| Compound | Case | Functional | Remark | Result |
|---|---|---|---|---|
| a-InGaZnO (In:Ga:Zn = 3:2:1) | O atom (bonded to 1 In, 1 Ga and 1 Zn; 3.94 Å from the defect) at an O vacancy holding one H (charge -1; as H on metal; the missing O was bonded to 3 In; nearest metals In at 1.9 Å, In at 2.0 Å, In at 2.4 Å, In at 3.0 Å and Ga at 3.5 Å) | HSE06 on r²SCAN geometries | such values missed their lab check; a learned potential made the glass; metals trap two of the electrons, and in HSE06 such forms are almost never as stable as charge +1 | NQCC C_Q for ¹⁷O 4.84 MHz |
| a-InGaZnO (In:Ga:Zn = 2:3:1) | O atom (bonded to 2 Ga and 1 Zn; 2.76 Å from the defect) at interstitial H (charge -1; as a hydroxyl; nearest metals Zn at 2.3 Å, Ga at 2.5 Å, In at 2.7 Å, In at 3.0 Å and Ga at 3.1 Å) | HSE06 on r²SCAN geometries | such values missed their lab check; a learned potential made the glass; it may ionize in a larger cell; metals trap two of the electrons, and in HSE06 such forms are almost never as stable as charge +1; includes a lasting rearrangement of the glass | NQCC C_Q for ¹⁷O 5.19 MHz |
| a-InGaZnO (In:Ga:Zn = 2:1:2) | O atom (bonded to 1 In, 1 Ga and 2 Zn at 1.91 to 2.19 Å), undefected host, quenched structure no. 6 | LAK on r²SCAN geometries | such values missed their lab check; a learned potential made the glass | NQCC C_Q for ¹⁷O 1.94 MHz |
| amorphous In-Ga-Zn oxide (In:Ga:Zn = 1:4:1) | O atom (bonded to 2 Ga and 1 Zn; 3.54 Å from the defect) at interstitial H (charge -1; as a hydroxyl; nearest metals Ga at 2.4 Å, Zn at 2.5 Å, Ga at 2.8 Å, In at 2.8 Å and Zn at 3.0 Å) | LAK on r²SCAN geometries | such values missed their lab check; a learned potential made the glass; metals trap two of the electrons, and in HSE06 such forms are almost never as stable as charge +1 | NQCC C_Q for ¹⁷O 5.48 MHz |
| In-Zn-O in the amorphous phase (In:Zn at. ratio 5:1) | O atom (bonded to 2 In and 1 Zn at 1.90 to 2.22 Å), undefected host, quenched structure no. 6 | r²SCAN with semicore states | such values missed their lab check; a learned potential made the glass | NQCC C_Q for ¹⁷O 4.56 MHz |
| Ga-Zn-O in the amorphous phase (Ga:Zn at. ratio 1:1) | O atom (bonded to 4 Zn; 2.67 Å from the defect) at interstitial H (charge -1; as H on metal; nearest metals Ga at 1.5 Å, Zn at 2.1 Å, Ga at 2.7 Å, Zn at 2.9 Å and Ga at 3.1 Å) | HSE06 on r²SCAN geometries | such values missed their lab check; a learned potential made the glass; usually not the lowest form at this charge | NQCC C_Q for ¹⁷O 3.27 MHz |
| In-Zn-O in the amorphous phase (In:Zn at. ratio 1:3) | O atom (bonded to 3 In and 1 Zn; 3.11 Å from the defect) at an O vacancy (charge +2; the missing O was bonded to 1 In and 3 Zn; nearest metals Zn at 2.1 Å, Zn at 2.1 Å, In at 2.5 Å, Zn at 2.8 Å and In at 3.3 Å) | LAK on r²SCAN geometries | such values missed their lab check; a learned potential made the glass | NQCC C_Q for ¹⁷O 2.40 MHz |
| amorphous Ga-Zn oxide (Ga:Zn = 2:1) | O atom (bonded to 2 Ga and 1 Zn; 2.95 Å from the defect) at an O vacancy (charge 0; the missing O was bonded to 2 Ga and 1 Zn; nearest metals Ga at 1.5 Å, Ga at 1.7 Å, Zn at 2.6 Å, Zn at 3.2 Å and Ga at 3.6 Å) | DFT (r2SCAN) | such values missed their lab check; a learned potential made the glass | NQCC C_Q for ¹⁷O 5.83 MHz; quadrupole asymmetry parameter η 0.44 |
| In-Ga-O in the amorphous phase (In:Ga at. ratio 1:2) | O atom (bonded to 3 Ga; 3.06 Å from the defect) at an O vacancy with one H 2.3 Å away (charge -1; as H on metal; the missing O was bonded to 1 In and 3 Ga; the metals nearest to the vacant site are Ga at 1.6 Å, Ga at 1.7 Å, Ga at 2.3 Å, In at 2.7 Å and Ga at 3.3 Å) | LAK on r²SCAN geometries | such values missed their lab check; a learned potential made the glass; metals trap two of the electrons, and in HSE06 such forms are almost never as stable as charge +1 | NQCC C_Q for ¹⁷O 5.16 MHz |
| amorphous In-Zn oxide (In:Zn = 1:2) | O atom (bonded to 3 In and 1 Zn; 3.22 Å from the defect) at interstitial H (charge -1; as H on metal; nearest metals In at 1.9 Å, Zn at 2.0 Å, In at 2.2 Å, In at 3.2 Å and In at 3.2 Å) | DFT (r2SCAN) | such values missed their lab check; a learned potential made the glass; usually not the lowest form at this charge | NQCC C_Q for ¹⁷O -1.55 MHz; quadrupole asymmetry parameter η 0.85 |
| a-InGaZnO (In:Ga:Zn = 2:1:3) | O atom (bonded to 1 In and 3 Zn; 3.20 Å from the defect) at an O vacancy holding two H (charge 0; as two H on metals; the missing O was bonded to 4 In; nearest metals In at 2.2 Å, In at 2.3 Å, In at 2.4 Å, In at 2.8 Å and Zn at 3.0 Å) | DFT (r2SCAN) | such values missed their lab check; a learned potential made the glass | NQCC C_Q for ¹⁷O 1.28 MHz; quadrupole asymmetry parameter η 0.19 |
| In-Ga-O in the amorphous phase (In:Ga at. ratio 1:1) | O atom (bonded to 2 In and 1 Ga; 3.92 Å from the defect) at interstitial H (charge +1; as a hydroxyl; nearest metals In at 2.5 Å, Ga at 2.7 Å, In at 2.7 Å, In at 2.8 Å and Ga at 2.9 Å) | LAK on r²SCAN geometries | such values missed their lab check; a learned potential made the glass | NQCC C_Q for ¹⁷O 4.69 MHz |
| In-Ga-O in the amorphous phase (In:Ga at. ratio 1:5) | O atom (bonded to 1 In and 2 Ga at 1.84 to 2.10 Å), undefected host, quenched structure no. 5 | LAK on r²SCAN geometries | such values missed their lab check; a learned potential made the glass | NQCC C_Q for ¹⁷O 5.13 MHz |
| In-Zn-O in the amorphous phase (In:Zn at. ratio 1:5) | O atom (bonded to 4 Zn; 2.85 Å from the defect) at an O vacancy holding two H (charge 0; as two H on metals; the missing O was bonded to 2 In and 2 Zn; nearest metals Zn at 2.1 Å, Zn at 2.1 Å, In at 2.2 Å, In at 2.8 Å and Zn at 3.2 Å) | DFT (r2SCAN) | such values missed their lab check; a learned potential made the glass; the sign means little, as η is near 1 | NQCC C_Q for ¹⁷O 1.54 MHz; quadrupole asymmetry parameter η 0.93 |
| a-InGaZnO (In:Ga:Zn = 5:1:3) | O atom (bonded to 2 In and 2 Zn; 3.07 Å from the defect) at two interstitial H from a split H2 (charge 0; as one H on metal and a hydroxyl; the metals nearest to either H are Zn at 1.7 Å, Zn at 2.0 Å, In at 2.5 Å, In at 2.6 Å and In at 2.6 Å) | LAK on r²SCAN geometries | such values missed their lab check; a learned potential made the glass | NQCC C_Q for ¹⁷O 2.93 MHz |
| In-Zn-O in the amorphous phase (In:Zn at. ratio 2:1) | O atom (bonded to 4 In; 3.02 Å from the defect) at interstitial H (charge -1; as H on metal; nearest metals Zn at 1.6 Å, Zn at 1.7 Å, In at 2.9 Å, In at 3.3 Å and Zn at 3.6 Å) | HSE06 on r²SCAN geometries | such values missed their lab check; a learned potential made the glass; usually not the lowest form at this charge; includes a lasting rearrangement of the glass | NQCC C_Q for ¹⁷O -2.86 MHz |
| a-InGaZnO (In:Ga:Zn = 4:1:1) | O atom (bonded to 1 In and 3 Zn; 2.69 Å from the defect) at an O vacancy (charge +2; the missing O was bonded to 3 In and 2 Zn; nearest metals In at 2.3 Å, Zn at 2.5 Å, In at 2.5 Å, Zn at 2.5 Å and In at 2.6 Å) | HSE06 on r²SCAN geometries | such values missed their lab check; a learned potential made the glass; includes a lasting rearrangement of the glass | NQCC C_Q for ¹⁷O 2.94 MHz |
| amorphous Ga2O3 | O atom (bonded to 3 Ga; 2.91 Å from the defect) at an O vacancy holding one H (charge -1; as H on metal; the missing O was bonded to 3 Ga; nearest metals Ga at 1.9 Å, Ga at 1.9 Å, Ga at 2.0 Å, Ga at 2.6 Å and Ga at 3.2 Å) | HSE06 on r²SCAN geometries | such values missed their lab check; a learned potential made the glass; metals trap two of the electrons | NQCC C_Q for ¹⁷O 6.95 MHz |
| Ga-Zn-O in the amorphous phase (Ga:Zn at. ratio 1:2) | O atom (bonded to 4 Zn at 1.91 to 2.03 Å), undefected host, quenched structure no. 7 | LAK on r²SCAN geometries | such values missed their lab check; a learned potential made the glass | NQCC C_Q for ¹⁷O -2.22 MHz |
| In-Ga-O in the amorphous phase (In:Ga at. ratio 2:1) | O atom (bonded to 2 In and 1 Ga at 1.83 to 2.33 Å), undefected host, quenched structure no. 7 | r²SCAN with semicore states | such values missed their lab check; a learned potential made the glass | NQCC C_Q for ¹⁷O -3.21 MHz |
| amorphous InGaZnO4 (cooled at 3 K/ps) | O atom (bonded to 3 In and 1 Zn; 3.77 Å from the defect) at an O vacancy with one H 4.4 Å away (charge +1; as H on metal; the missing O was bonded to 2 Ga and 1 Zn; the metals nearest to the vacant site are Ga at 1.8 Å, Ga at 2.0 Å, Zn at 2.7 Å, Zn at 2.9 Å and Zn at 3.2 Å) | HSE06 on r²SCAN geometries | such values missed their lab check; a learned potential made the glass; the sign means little, as η is near 1 | NQCC C_Q for ¹⁷O 2.47 MHz |
| amorphous Ga-Zn oxide (Ga:Zn = 5:1) | O atom (bonded to 3 Ga at 1.85 to 1.87 Å), defect-free, quenched sample 6 | r²SCAN with semicore states | such values missed their lab check; a learned potential made the glass | NQCC C_Q for ¹⁷O 4.66 MHz |
| a-InGaZnO (In:Ga:Zn = 2:1:1) | O atom (bonded to 1 In, 1 Ga and 2 Zn; to 1 In, 1 Ga and 1 Zn without the defect; 2.68 Å from the defect) at an O vacancy (charge 0; the missing O was bonded to 1 In and 2 Ga; nearest metals Ga at 1.1 Å, Ga at 1.7 Å, In at 2.6 Å, In at 3.0 Å and Zn at 3.3 Å) | LAK on r²SCAN geometries | such values missed their lab check; a learned potential made the glass | NQCC C_Q for ¹⁷O 2.83 MHz |
| amorphous In-Zn oxide (In:Zn = 1:1) | O atom (bonded to 2 In and 2 Zn; 3.40 Å from the defect) at interstitial H (charge -1; as a hydroxyl; nearest metals In at 2.2 Å, Zn at 2.3 Å, Zn at 2.3 Å, Zn at 2.5 Å and Zn at 2.8 Å) | LAK on r²SCAN geometries | such values missed their lab check; a learned potential made the glass; it may ionize in a larger cell; metals trap two of the electrons, and in HSE06 such forms are almost never as stable as charge +1 | NQCC C_Q for ¹⁷O 4.13 MHz |
| amorphous In-Ga oxide (In:Ga = 3:1) | O atom (bonded to 4 In; 3.54 Å from the defect) at interstitial H (charge -1; as a hydroxyl; nearest metals In at 2.6 Å, In at 2.6 Å, In at 2.9 Å, In at 3.2 Å and In at 3.5 Å) | LAK on r²SCAN geometries | such values missed their lab check; a learned potential made the glass; metals trap two of the electrons, and in HSE06 such forms are almost never as stable as charge +1 | NQCC C_Q for ¹⁷O -1.52 MHz |
| a-InGaZnO (In:Ga:Zn = 1:2:1) | O atom (bonded to 1 In and 2 Ga; 3.11 Å from the defect) at interstitial H (charge -1; as a hydroxyl; nearest metals Ga at 2.3 Å, Ga at 2.3 Å, Zn at 2.8 Å, Zn at 3.0 Å and In at 3.0 Å) | DFT (r2SCAN) | such values missed their lab check; a learned potential made the glass; metals trap two of the electrons, and in HSE06 such forms are almost never as stable as charge +1; includes a lasting rearrangement of the glass | NQCC C_Q for ¹⁷O 4.16 MHz; quadrupole asymmetry parameter η 0.63 |
| a-InGaZnO (In:Ga:Zn = 3:1:1) | O atom (bonded to 4 In; 2.92 Å from the defect) at interstitial H (charge -1; as H on metal; nearest metals In at 1.8 Å, In at 2.3 Å, In at 2.7 Å, In at 3.0 Å and Ga at 3.2 Å) | DFT (r2SCAN) | such values missed their lab check; a learned potential made the glass; usually not the lowest form at this charge | NQCC C_Q for ¹⁷O -1.58 MHz; quadrupole asymmetry parameter η 0.53 |
| amorphous In2O3 | O atom (bonded to 3 In; 3.63 Å from the defect) at interstitial H (charge +1; as a hydroxyl; nearest metals In at 2.6 Å, In at 2.7 Å, In at 2.8 Å, In at 2.9 Å and In at 2.9 Å) | DFT (r2SCAN) | such values missed their lab check; a learned potential made the glass | NQCC C_Q for ¹⁷O 5.91 MHz; quadrupole asymmetry parameter η 0.33 |
| Ga-Zn-O in the amorphous phase (Ga:Zn at. ratio 1:5) | O atom (neighbours Ga at 1.91 Å (which has 3 O), Zn at 2.00 Å (4 O), Zn at 2.00 Å (4 O), Zn at 2.17 Å (4 O); 2.48 Å from the defect) at an O vacancy (charge 0; the missing O was bonded to 1 Ga and 3 Zn; nearest metals Ga at 1.4 Å, Zn at 1.7 Å, Zn at 2.0 Å, Zn at 2.3 Å and Zn at 3.4 Å) | LAK on r²SCAN geometries | such values missed their lab check; a learned potential made the glass | NQCC C_Q for ¹⁷O -3.04 MHz; quadrupole asymmetry parameter η 0.69 |
| amorphous In-Ga-Zn oxide (In:Ga:Zn = 1:3:6) | O atom (bonded to 1 Ga and 3 Zn; 3.83 Å from the defect) at an O vacancy (charge +2; the missing O was bonded to 1 Ga and 2 Zn; nearest metals Zn at 2.3 Å, Zn at 2.4 Å, Zn at 2.9 Å, Ga at 3.0 Å and Ga at 3.1 Å) | LAK on r²SCAN geometries | such values missed their lab check; a learned potential made the glass; includes a lasting rearrangement of the glass | NQCC C_Q for ¹⁷O -4.40 MHz |